Computed values

With r2SCAN meta-GGA, we obtain for the C_O–W_Hf pair in ordered Hf0.5Zr0.5O2 [Pc, monoclinic] (ferroelectric orthorhombic phase with alternating (001) planes of Hf and Zr, q = -2, at the O site neighboring 2 Hf at 2.13–2.25 Å and 2 Zr at 2.13–2.26 Å) an average Bader charge of 2 O atoms 2.2 Å from the defect center of -1.29 e, an atoms-in-molecules (AIM) charge of one hafnium atom 2.6 Å from the defect's center of 2.55 e, an atoms-in-molecules (AIM) charge of one zirconium atom 2.6 Å from the defect's center of 2.58 e, an atoms-in-molecules (AIM) charge of one oxygen atom 2.6 Å from the defect's center of -1.32 e, an atoms-in-molecules (AIM) charge of one oxygen atom 2.7 Å from the defect's center of -1.30 e and an atoms-in-molecules (AIM) charge of one oxygen atom 2.8 Å from the defect's center of -1.27 e.
Calculations on Sb_N in wurtzite aluminium nitride (charge +3, spin 3/2, about C3v symmetry, nucleus: Al with 4 N at 1.85 to 1.91 Å, 4.93 Å from the atom with the most spin, mean of 6 alike) with r²SCAN on HSE06 geometries (remark: the ground state is unsure; the isotropic part lacks core polarization) yield a ²⁷Al Fermi contact coupling A_iso of 2.77 MHz and a ²⁷Al anisotropic hyperfine constant b (A∥ = a + 2b) of 0.73 MHz.
Calculations on polar orthorhombic (Pca21) HfO2 with S on 3.12% of the anion sites (stress-free, Hf32O62S2 cell, single domain, axis 1 the long one and 3 along the polarization as counted from fluorite) with DFT-LDA (remark: not checked against measurements) yield a stiffness matrix element C44 of 84 GPa, a stiffness matrix element C55 of 100 GPa and a stiffness matrix element C66 of 140 GPa.
With r2SCAN meta-GGA, we obtain for an O atom (bonded to 1 In and 2 Ga; 3.88 Å from the defect) at an O vacancy (charge +2; the missing O was bonded to 3 Ga; nearest metals Ga at 1.8 Å, Ga at 2.0 Å, Ga at 2.3 Å, Ga at 2.5 Å and Ga at 3.2 Å) in amorphous oxide of In and Ga in the atomic ratio 1:5 (remark: not checked against measurements; a learned potential made the glass; includes a lasting rearrangement of the glass; without the cell's charged background, about 0.2 eV higher per unit of positive charge; with the core hole its sign may differ) an initial-state contribution to the O 1s binding energy shift from the average over O atoms in the defect-free film of 0.20 eV and an initial-state ΔBE(O 1s) vs. the same atom without the defect of 0.55 eV.
Calculations on gaseous MnCp(CO)(OH2) (name: aqua(carbonyl)(cyclopentadienyl)manganese) with ωB97M-V without VV10//ωB97X-D3(BJ) (remark: a ground state's spin is unsure) yield a dipole moment of 4.32 D.
Calculations on SiH3Cl adsorbed on Si-terminated tetragonal WSi2(112) precovered with 8.0 Cl per nm² (1.24 nm² cell) with rev-vdW-DF2 (remark: the surface itself rearranges; the layer has a lower arrangement that the search missed; may include a further rebuilding of the surface) yield a Si–H bond length in the adsorbate of 1.49 Å and a Si–Cl bond length in the adsorbate of 2.07 Å.
With r²SCAN with HSE06 band edges, we obtain for Pt_i in cubic cerium(IV) oxide (under the most favourable growth conditions for the dopant, Δμ_Pt = 0 eV relative to the elemental phase) (remark: a lower state may be missing; not checked against measurements) a defect formation energy ΔH_D,q (q = +3, E_F = E_V) of -1.86 eV, a defect formation energy ΔH_D,q (q = +2, E_F = E_V) of -0.34 eV and a defect formation energy at mid-gap of 3.29 eV.
With r²SCAN+rVV10 with HSE06 band edges, we obtain for W_i in ordered GeSe0.75S0.25 [P-1, triclinic] (ordered alloy, under the most favorable growth conditions for the defect, Δμ_W = -1.54 eV relative to the elemental phase) (remark: a lower state may be missing; not checked against measurements) a defect formation energy ΔH_D,q (q = +4, E_F = E_V) of 3.07 eV, a defect formation energy ΔH_D,q (q = +3, E_F = E_V) of 3.25 eV, a defect formation energy ΔH_D,q (q = +2, E_F = E_V) of 3.63 eV, a defect formation energy ΔH_D,q (q = +1, E_F = E_V) of 4.15 eV, a defect formation energy ΔH_D,q (q = 0, E_F = E_V) of 4.77 eV and a defect formation energy ΔH_D,q (q = -1, E_F = E_V) of 5.79 eV.